crystal & space group & functional & volume [Å³/atom] \\
\hline
In4PAsSb2 & R3m & PET-OMAD-S (machine-learned potential) & 30.6 \\